DFT results

## (10-14) Sc2WC2N surface (P63/mmc)
r2SCAN results
surface energy γ: 2.0 J/m²

## (101) Li2In3Sn3 surface (I-4m2)
r2SCAN results
surface energy γ: 0.6 J/m²

## ScTi3C4 (Pm-3m)
r2SCAN results
r2SCAN electron-phonon resistivity at room temperature in the lowest-resistivity direction: 10.13 μΩ cm
ratio of the largest to the smallest principal resistivity calculated with r2SCAN: 1.00
electrical resistivity due to phonon scattering at 77 K, calculated with Ziman's formula and the r2SCAN functional: 0.31 μΩ cm
phonon-limited temperature coefficient of resistivity α (300 K): 0.531 % per K
Drude relaxation time at room temperature (r2SCAN): 18.4 fs
Drude plasma frequency calculated with r2SCAN: 5.13 eV

## Cs2YBiTe (Pbcm)
HSE06 results
calculated VBM–CBM gap: 1.5 eV

## Li5Ni4GaTi2O12 (C2)
r2SCAN results
net magnetization: 0.0 μB per atom

## (321) Ta3Nb surface (Pm-3n)
r2SCAN results
workfunction: 3.8 eV

## Rb8In27Sb19 (R3m)
r2SCAN with spin-orbit coupling results
VB-edge spin splitting Δ_v from r2SCAN: 0.000 meV
coefficient of the k-linear term in the valence-band-edge spin splitting calculated with r2SCAN: 0.03 eV Å
r2SCAN Rashba fraction of the VBM spin texture: 0.00 %
r²SCAN spin-splitting energy ΔE at the CBM: 0.000 meV
linear-in-k spin-splitting parameter of the conduction band edge from r²SCAN: 0.01 eV Å

## NaCu3TiSe4 (P-43m)
HSE06 results
calculated minimum direct band gap: 2.80 eV
mass density: 4.65 g cm⁻³
signed distance to the hull of all other phases (positive above): -20 meV/atom

## Si3PON5 (Pc)
derived from first-order quasi-harmonic phonons in HSE06 (with r2SCAN's k-mesh correction) results
thermoelastic relaxation strength Δ_TE (HSE06, T = 300 K): 0.07 parts per thousand

## Li5Al10Nb3V2N20 (P21), (10-2) surface
r2SCAN results
remark: may be polar
surface energy γ: 1.8 J/m²

## ZnGa3 (P42/mnm)
r2SCAN results
formation energy from the elements: 0.2 eV/atom

## LiMgNiBi (F-43m)
HSE06 results
mass density: 7.44 g cm⁻³
signed distance to the hull of all other phases (positive above): 134 meV/atom